ZnHPO4·H2O in P1 by HSE06 -> calculated energy band gap 6.28 eV
CaScPt2 in P4/mmm by r2SCAN -> formation enthalpy -1.16 eV/atom